Computed values

We ran r²SCAN on MoHf2O6 (#12) (remark: doubtful: two programs disagree under PBEsol) and found that its unit-cell parameter a is 15.43 Å.
When RuSrSi3(1 0 0) (#107) (4.2 Å thick film) is calculated with GGA-PBEsol, the surface formation energy is 1.24 J/m^2.
When Cu8Ni4Sr (#139) is calculated with PET-OMat-S (machine-learned potential), the elastic tensor component C44 is 37.39 GPa and the isotropic Poisson ratio (VRH) is 0.329.
We ran HSE on the (001) surface of TiGa (I41/amd) (4.8 Å film) and found that its density of states within about 0.2 eV of the Fermi energy is 1.018 states/eV per atom.
We ran r²SCAN on W3V3N4(1 1 0) (#99) (8.2 Å thick film) and found that its density of states within about 0.2 eV of the Fermi energy is 0.649 states/eV per atom.
When Co3Ta2Si(10-10) (#194) (4.2 Å thick film) is calculated with HSE, the density of states within about 0.2 eV of the Fermi energy is 0.604 states/eV per atom.
When a gallium substitutional on platinum in Ni4PtFe3 (#139) (sublattice concentration 1/4) is calculated with PET-OMat-S (machine-learned potential), the substitution energy E_sub is -0.03 eV.
When Ti2HfSiC4 (#156) is calculated with r2SCAN+rVV10, the hole eff. mass (directional harmonic avg.) is 1.200 m_0.
When Ga2Zn3Ag2(1 0 0) (#12) (17.3 Å thick film) is calculated with r²SCAN, the density of states within about 0.2 eV of the Fermi energy is 0.300 states/eV per atom.
We ran GGA-PBEsol on ScYN2 (#12) and found that its computed band gap Eg is 0.00 eV.
We ran GGA-PBEsol on the (10-10) surface of BaHfS3 (R-3c) (6.1 Å film) and found that its EA is 3.94 eV.
We ran BLYP on AlGa2Ru3(0 1 0) (#65) (19.0 Å thick film) and found that its computed band gap Eg is 0.00 eV.
We ran r2SCAN+SOC on Pd5PtGeSi2(0 1 0) (#38) (16.7 Å thick film) (remark: doubtful: it includes the strain energy of another functional's geometry) and found that its surface formation energy is 1.52 J/m^2.
We ran vdW-DF-C09 on Bi3Sb3Se4S2Te3 (P1) and found that its hole eff. mass (directional harmonic avg.) is 0.820 m_0.
When an arsenic substitutional on tellurium (site 3 of 8) in ZnCd7Te8 (#156) (sublattice concentration 1/24) is calculated with GGA-PBEsol, the substitution energy E_sub is 1.42 eV.
We ran BEEF-vdW on CdCaBaPAs(0 1 0) (#36) (8.6 Å thick film) (remark: doubtful: it includes the strain energy of another functional's geometry) and found that its surface formation energy is 0.72 J/m^2.
When Ta4Ca3NaN8 (#166) is calculated with r²SCAN, the density of states within about 0.4 eV of the Fermi energy is 0.288 states/eV per atom and the alloy formation enthalpy from the R-3m parent compounds CaTaN2 and NaTaN2 is -6.990 meV per atom.
When Ba2Mg3Si4 (C2/m) is calculated with GGA-PBEsol, the density of states within about 0.4 eV of the Fermi energy is 0.294 states/eV per atom.
We ran r²SCAN on RuNbZrC(11-20) (#187) (6.2 Å thick film) and found that its computed band gap Eg is 0.00 eV.
When the (10-10) surface of Sc4Ag2InAl (R-3m) (7.0 Å film) is calculated with r2SCAN+D3(BJ)-ATM, the computed band gap Eg is 0.00 eV.
When Mg4RbAs3 (#123) is calculated with GGA-PBEsol, the computed band gap Eg is 1.00 eV.
We ran HSEsol on a sheet of SnPS3 (R-3) (2 layers) and found that its EA is 4.00 eV.
We ran HSE12s on a neutral iridium vacancy (site 2 of 3) in CoIr2Mo (#38) (simulation box of 32 atoms) (remark: doubtful) and found that its M_tot per cell is 16.15 Bohr magnetons.
We ran GGA-PBEsol on a selenium substitutional on nitrogen (site 1 of 7) in NbTi5ZrN7 (#8) (sublattice concentration 1/21) and found that its density of states within about 0.4 eV of the Fermi energy is 0.428 states/eV per atom.